DFT results

Task: estimate the HSE06+D3(BJ) result for a free-standing 2D crystal of Nb2CSe2 in R-3m, No. 166 (3-layer stack).
Answer: density of states within about 0.2 eV of the Fermi level 0.193 states/eV per atom

Task: estimate the rev-vdW-DF2 result for a neutral Al interstitial in Ca2IrPt3Al4 in P-4m2 (30-atom cell, from the pure elements) (remark: doubtful: it includes the strain energy of another functional's geometry).
Answer: formation energy 2.05 eV

Task: estimate the DFT-PBEsol result for a (001)-oriented Sr2PdO3 surface in Immm, No. 71 (thickness t = 12.7 Å).
Answer: ionization potential 2.80 eV

Task: estimate the PET-MAD-S 1.6 (machine-learned potential) result for a (0001)-oriented Ru surface in R-3m, No. 166 (thickness t = 4.3 Å).
Answer: surface energy 2.54 J/m²

Q: What does optPBE-vdW give for V3Pd5 in Cmmm?
A: The density of states within about 0.4 eV of the Fermi level is 1.141 states/eV per atom.

Task: estimate the DFT-PBEsol result for the point defect Ta_Fe (q = 0) in TaFe4In in F-43m, No. 216 (24-site supercell).
Answer: density of states within about 0.4 eV of the Fermi level 0.838 states/eV per atom, spin polarisation near the Fermi level -9.84 %, net spin moment of the cell 22.63 μB and largest spin moment on one atom 1.858 μB

Q: What does r2SCAN+D3(BJ) give for the point defect As_S (next to 3 Sn) in HfSnSSe3 in P3m1, No. 156 (substituted fraction x = 1/6)?
A: The lattice constant a is 3.768 Å, the lattice constant c is 24.31 Å, the mean distance from the doped site to its 3 nearest neighbours is 2.675 Å and the change in volume per atom is -0.324 %.

Q: What does hybrid DFT (HSE06) give for a (110) film of Ca2Sn2AsP (about 12 Å thick, with Y for the outermost Ca)?
A: The work function is 3.70 eV.

Task: estimate the Hartree-Fock result for the point defect Sn_i (q = 0) in Cs2SnHgBr6 in Fm-3m, No. 225 (40-site supercell) (remark: doubtful).
Answer: net spin moment of the cell 2 μB

Q: What does SCAN+rVV10 give for TaMo3 in P4/nmm, No. 129 (remark: doubtful: it includes the strain energy of another functional's geometry)?
A: The formation energy is -0.14 eV per atom.

Task: estimate the DFT (r2SCAN) result for the point defect V_La (q = 0) in LaFeCoB2 in I-4m2, No. 119 (25-site supercell).
Answer: mean outward shift of the defect site's first shell of neighbours -0.007 Å and largest shift of a host atom 0.269 Å

Task: estimate the DFT (r2SCAN) result for Ti4Ga2Sn3Ge3 in Cm, No. 8.
Answer: formation energy -0.30 eV per atom

Task: estimate the r2SCAN+rVV10 result for the point defect Zn_Pd (next to 2 Pd, 6 Ru and 4 Ta) in Ta2Ru3Pd3 in Pmmm, No. 47 (substituted fraction x = 1/12).
Answer: density of states within about 0.4 eV of the Fermi level 0.655 states/eV per atom

Q: What does rVV10 give for Ta2Mo3S5Se5 in Cm?
A: The volume is 20.4 Å³ per atom.

Task: estimate the DFT-PBEsol result for Ba4Ca4ZnCd3 in Cm, No. 8.
Answer: energy of mixing from BaCaZn and BaCaCd in the Cmcm structure 3.770 meV/atom

Q: What does hybrid DFT (HSE06) give for the point defect C_i (q = 0) in Ba2PtCuSb2 in P-6m2, No. 187 (supercell size: 24 atoms, reference: pure elements) (remark: doubtful: it includes the strain energy of another functional's geometry)?
A: The formation energy is 3.47 eV.

Q: What does HSE06+D3(BJ) give for the point defect V_Se (q = 0) (6-fold site) in Sb6Se4Te5 in P-1, No. 2 (30-site supercell)?
A: The theoretical widest gap near the Fermi level is 0.492 eV and the theoretical gap between filled and empty levels is 0.492 eV.

Task: estimate the hybrid DFT (HSE06) result for Cs2TiF4Cl2 in C2/m, No. 12.
Answer: theoretical smallest direct gap 5.001 eV

Q: What does PET-OMAD-S (machine-learned potential) give for Ag3Te2 in P-421m, No. 113?
A: The shear modulus (Hill average) is 13.53 GPa, the Young's modulus (Hill average) is 37.40 GPa, the elastic constant C11 is 68.52 GPa, the elastic constant C12 is 37.37 GPa, the elastic constant C13 is 47.75 GPa and the elastic constant C33 is 81.34 GPa.

Task: estimate the HSE12s result for the point defect V_Si (q = 0) in PdNi3GeSi3 in R3, No. 146 (32-site supercell) (remark: doubtful: the average over energy may be far from the value at the Fermi level itself, and can even change the other way).
Answer: density of states within about 0.4 eV of the Fermi level 0.263 states/eV per atom

Task: estimate the r2SCAN+rVV10 result for a (0001)-oriented MgNi6Ga8 surface in R-3, No. 148 (thickness t = 9.6 Å).
Answer: surface energy 1.78 J/m²

Q: What does hybrid DFT (HSE06) give for CaSnTeO6 in P312?
A: The theoretical smallest direct gap is 4.938 eV.

Q: What does SOGGA give for a (11-20)-oriented IrRhZn4Si2 surface in P-6m2, No. 187 (thickness t = 10.1 Å) (remark: doubtful: it includes the strain energy of another functional's geometry)?
A: The surface energy is 1.81 J/m².

Q: What does rVV10 give for the point defect Zr_Mg in MgC2 in P42/mnm, No. 136 (substituted fraction x = 1/16)?
A: The theoretical widest gap near the Fermi level is 1.939 eV and the theoretical gap between filled and empty levels is 0.080 eV.